Simulation summary

compound, symmetry, system, theory, remark, result
Ta₂O₅, Cmmm, "Mo_Ta center, 1-in-8 replacement", PW91, -, total spin magnetic moment of the cell 1 Bohr magnetons; maximum site-projected spin moment 0.742 Bohr magnetons
ordered SnSe₁.₅S₀.₅, -, "vanadium replacing Sn (next to 6 Se) in a sheet, 1-in-12 replacement", GGA-PBEsol, doubtful, total spin magnetic moment of the cell 1 Bohr magnetons